Within hybrid DFT (HSE06), a carbon interstitial in α-Al2O3 [R-3c] (charge +3, spin 1/2, about C1 symmetry, nucleus: Al with 6 O at 1.83 to 2.05 Å, 2.36 Å from the atom with the most spin) (remark: a lower, rearranged state exists) is found to have a ²⁷Al CQ of 4.71 MHz, an asymmetry parameter η of 0.32, a spin-up minus spin-down electron count in the atom's Voronoi cell of 0.004 electrons, a site-projected net spin of s character (PAW sphere) of -0.001 electrons, a local p-channel spin population (PAW-sphere projection) of -0.003 electrons and an integrated d spin density inside the atomic PAW sphere of 0.002 electrons. Within r²SCAN on HSE06 geometries, a substitutional carbon impurity at the nitrogen site neighboring a hydrogen interstitial in AlN (charge -1, spin 1/2, about Cs symmetry, nucleus: Al with 4 N at 1.90 to 1.93 Å and 1 H at 2.10 Å, 2.1 Å from the atom with the most spin, mean of 2 alike) (remark: this charge is never the stable one) is found to have a ²⁷Al CQ of 2.55 MHz and a spin-up minus spin-down electron count in the atom's Voronoi cell of 0.015 electrons.